With r²SCAN-D4//ωB97X-D3(BJ), we obtain for the gas-phase dissociation SiMe2(iPr) → SiMe2 + iPr (remark: not checked against measurements) a bond dissociation energy at 0 K of 2.41 eV. With RPBE//r²SCAN+rVV10, we obtain for H2O adsorbed on a full inhibitor layer of pyrrole (bound by pyrrole → C4H4N* + ½ H2; 4.0 per nm²) on clean (111) surface of copper (1.48 nm² cell) (remark: r2SCAN+rVV10 missed its lab check on layers' densities and losses; includes a rearrangement of the surface) a molecular adsorption energy (negative if bound) of 0.26 eV.